{"formula": "RuAl", "sg": "Pm-3m", "case": "Zr migration by the vacancy mechanism, starting from Zr on Ru's site and a vacancy of Ru, whose lowest pair has Zr moved to Al's site", "xc": "r2SCAN", "remark": "not checked against measurements; an upper bound; activation energies built on it missed their lab check", "Em (3D) [eV]": 2.52, "maximum saddle-point energy of the dopant-moving jumps, with the lowest dopant–vacancy pair as zero [eV]": 1.69}
{"formula": "diffusion of the pair of substitutional C and a vacancy on Si sites along the (103)[010] symmetric tilt grain boundary in C11b WSi2", "xc": "PBEsol", "remark": "not checked against measurements", "barrier height for diffusive migration along [010] [eV]": 2.09, "barrier height for diffusive migration along [3̄01] [eV]": 3.27, "excess migration barrier over bulk for the easiest direction [eV]": 0.17, "migration barrier in the easiest direction minus the bulk's, plus the segregation energy [eV]": -2.17}
{"formula": "diffusion of the pair of substitutional Ti and a vacancy on Al sites along the Σ3 (112)[11̄0] symmetric tilt grain boundary in CsCl-type IrAl", "xc": "r2SCAN", "remark": "not checked against measurements", "barrier height for diffusive migration along [11̄0] [eV]": 2.82, "barrier height for diffusive migration along [111̄] [eV]": 3.73, "excess migration barrier over bulk for the easiest direction [eV]": -0.86, "migration barrier in the easiest direction minus the bulk's, plus the segregation energy [eV]": -0.80}
{"formula": "Mo3Si", "sg": "Pm-3n", "case": "Sn migration by the interstitial mechanism", "xc": "RPBE on r2SCAN geometries", "remark": "not checked against measurements", "Em (3D) [eV]": 3.15, "formation energy of the highest transition state for Sn migration, referenced to bulk Sn [eV]": 10.28, "relative energy of the true interstitial configuration, referenced to the most stable configuration with the atom on a host site [eV]": 1.91, "migration barrier for purely interstitial diffusion, without occupying a host lattice site [eV]": 1.24}
{"formula": "nickel silicide Ni₂Si", "sg": "Pnma", "case": "Rhᵢ migration, cell setting with b < a < c", "xc": "optB86b-vdW on r2SCAN geometries", "remark": "not checked against measurements", "energy barrier for migration parallel to [010] [eV]": 1.56, "Em (3D) [eV]": 1.63, "formation energy of the highest transition state for Rh migration, referenced to bulk Rh [eV]": 4.07}
{"formula": "tantalum nitride Ta₄N₅", "sg": "I4/m", "case": "Scᵢ migration", "xc": "optB86b-vdW on r2SCAN geometries", "remark": "not checked against measurements; a lower path may be missing", "energy barrier for migration parallel to [001] [eV]": 5.37, "upper bound on the migration barrier for three-dimensional diffusion [eV]": 5.58, "formation energy of the highest transition state for Sc migration, referenced to bulk Sc [eV]": 3.50}
{"formula": "ZrN", "sg": "Fm-3m", "case": "Be migration by the vacancy mechanism, on N's site, paired with a vacancy of N", "xc": "optB86b-vdW on r2SCAN geometries", "remark": "not checked against measurements; activation energies built on it missed their lab check", "Em (3D) [eV]": 3.26, "maximum saddle-point energy of the dopant-moving jumps, with the lowest dopant–vacancy pair as zero [eV]": 3.26}
{"formula": "diffusion of the pair of substitutional Cl and a vacancy on Si sites along the Σ5 (210)[001] symmetric tilt grain boundary in fluorite NiSi2", "xc": "r2SCAN", "remark": "not checked against measurements", "barrier height for diffusive migration along [001] [eV]": 2.42, "barrier height for diffusive migration along [12̄0] [eV]": 2.42, "excess migration barrier over bulk for the easiest direction [eV]": 0.62, "migration barrier in the easiest direction minus the bulk's, plus the segregation energy [eV]": -0.66}
{"formula": "HfB2", "sg": "P6/mmm", "case": "Cr migration by the vacancy mechanism, on Hf's site, paired with a vacancy of Hf", "xc": "RPBE on r2SCAN geometries", "remark": "not checked against measurements; activation energies built on it missed their lab check", "migration barrier within the (001) plane [eV]": 5.38, "upper bound on the migration barrier for three-dimensional diffusion [eV]": 8.31, "maximum saddle-point energy of the dopant-moving jumps, with the lowest dopant–vacancy pair as zero [eV]": 3.47}
{"formula": "titanium nitride TiN", "sg": "Fm3̄m", "case": "vacancy-assisted Be migration, substitutional on the Ti site, paired with V_Ti", "xc": "PBEsol on r2SCAN geometries", "remark": "not checked against measurements; activation energies built on it missed their lab check", "Em (3D) [eV]": 3.16, "maximum saddle-point energy of the dopant-moving jumps, with the lowest dopant–vacancy pair as zero [eV]": 3.16}
{"formula": "intermetallic ScAl", "sg": "Pm3̄m", "case": "vacancy-assisted Pd migration, substitutional on the Al site, paired with V_Al", "xc": "optB86b-vdW on r2SCAN geometries", "remark": "not checked against measurements; the whole cell distorts, so it may depend on the cell's size; an upper bound; activation energies built on it missed their lab check", "Em (3D) [eV]": 2.54, "maximum saddle-point energy of the dopant-moving jumps, with the lowest dopant–vacancy pair as zero [eV]": 2.28}
{"formula": "diffusion of the pair of substitutional Cl and a vacancy on Sc sites along the Σ5 (210)[001] symmetric tilt grain boundary in L12 Al3Sc", "xc": "r2SCAN", "remark": "not checked against measurements; a path might leave an antisite behind; may depend on the cell's width; a lower path may exist", "barrier height for diffusive migration along [12̄0] [eV]": 2.44, "excess migration barrier over bulk for the easiest direction [eV]": -0.55, "migration barrier in the easiest direction minus the bulk's, plus the segregation energy [eV]": -2.46}
{"formula": "diffusion of the interstitial H along the Σ5 (210)[001] symmetric tilt grain boundary in diamond-cubic Si", "case": "q = 0 e", "xc": "PBEsol", "remark": "not checked against measurements; a filled level lies in the conduction band, so the defect's own charge may not be the cell's", "barrier height for diffusive migration along [001] [eV]": 0.27, "barrier height for diffusive migration along [12̄0] [eV]": 0.42, "excess migration barrier over bulk for the easiest direction [eV]": 0.04, "migration barrier in the easiest direction minus the bulk's, plus the segregation energy [eV]": -0.25}
{"formula": "diffusion of the interstitial N along the coincidence interface of B20 CoSi(001) with Ti-terminated TiN(111)", "case": "6:15 coincidence cell, rotation angle 0°, TiN strained by 1.5% and -2.4%", "xc": "RPBE", "remark": "the same calculation in r2SCAN missed its lab check; an idealized interface; not relaxed in its magnetic state; the interface was relaxed in a higher electronic state", "barrier height for diffusive migration along [100] [eV]": 1.35, "barrier height for diffusive migration along [010] [eV]": 1.60, "excess migration barrier over bulk for the easiest direction [eV]": 0.42, "migration barrier in the easiest direction minus the bulk's, plus the segregation energy [eV]": -2.97}
{"formula": "vanadium nitride VN", "sg": "P6̄m2", "case": "vacancy-assisted Sn migration, on the V sublattice, in a pair with one V vacancy", "xc": "optB86b-vdW on r2SCAN geometries", "remark": "not checked against measurements; a structure wasn't relaxed in its final electronic state; activation energies built on it missed their lab check", "migration barrier within the (001) plane [eV]": 2.73, "upper bound on the migration barrier for three-dimensional diffusion [eV]": 2.96, "maximum saddle-point energy of the dopant-moving jumps, with the lowest dopant–vacancy pair as zero [eV]": 1.50}
{"formula": "diffusion of the pair of substitutional Mn and a vacancy on Si sites in bulk MnP-type NiSi", "xc": "RPBE", "remark": "not checked against measurements", "migration energy [eV]": 1.16}
{"formula": "titanium silicide TiSi₂", "sg": "Cmcm", "case": "vacancy-assisted Hf migration, on the Ti site, paired with a V_Ti, axes a < c < b", "xc": "optB86b-vdW on r2SCAN geometries", "remark": "not checked against measurements; activation energies built on it missed their lab check", "energy barrier for migration parallel to [001] [eV]": 5.36, "upper limit of the migration energy within the (010) plane [eV]": 6.03, "maximum saddle-point energy of the dopant-moving jumps, with the lowest dopant–vacancy pair as zero [eV]": 5.35}
{"formula": "bixbyite O₃Sc₂", "case": "Sᵢ migration, path: the lowest for long-range travel, charge +2", "xc": "PBEsol", "remark": "not checked against measurements", "migration barrier [eV]": 1.00}
{"formula": "diffusion of the pair of substitutional Si and a vacancy on Hf sites along the (100) twin boundary in monoclinic HfO2", "case": "q = -4 e", "xc": "DD-PBE0", "remark": "the same calculation in r2SCAN missed its lab check; no finite-size charge correction", "barrier height for diffusive migration along [010] [eV]": 4.29, "barrier height for diffusive migration along [001] [eV]": 4.06, "excess migration barrier over bulk for the easiest direction [eV]": -0.22}
{"formula": "molybdenum carbide MoC", "sg": "P6̄m2", "case": "vacancy-assisted Au migration, substitutional on the Mo site, paired with V_Mo", "xc": "PBEsol on r2SCAN geometries", "remark": "not checked against measurements; activation energies built on it missed their lab check", "migration barrier within the (001) plane [eV]": 3.69, "upper bound on the migration barrier for three-dimensional diffusion [eV]": 4.11, "maximum saddle-point energy of the dopant-moving jumps, with the lowest dopant–vacancy pair as zero [eV]": 3.10}
{"formula": "intermetallic Ru₂Al₃", "sg": "I4/mmm", "case": "vacancy-assisted Cu migration, substitutional on the Al site, paired with V_Al", "xc": "optB86b-vdW on r2SCAN geometries", "remark": "not checked against measurements; an upper bound; activation energies built on it missed their lab check", "migration barrier within the (001) plane [eV]": 0.77, "upper bound on the migration barrier for three-dimensional diffusion [eV]": 2.32, "maximum saddle-point energy of the dopant-moving jumps, with the lowest dopant–vacancy pair as zero [eV]": 0.34}